bilayer of PtSSe (S-Pt-Se from the bottom) on H-MoTe2 in AbA BcA stacking, stacking written from the bottom layer up, anion sites capitalized, lattice mismatch fully accommodated by strain / optB86b-vdW (remark: not checked against measurements; sensitive to the choice of valence shells) / perpendicular distance between facing atomic planes of neighbouring layers 2.954 Å